First-principles data

Task: estimate the DFT-r2SCAN result for Ti2CuGa3 (space group Cm).
Answer: resistivity–mean free path product along the worst axis 44.8 ×10⁻¹⁶ Ω m²

Task: estimate the DFT-r2SCAN result for NaLi3U2Se6 (space group C2/m).
Answer: resistivity–mean free path product along the worst axis 716 ×10⁻¹⁶ Ω m² and current spin polarization 100 %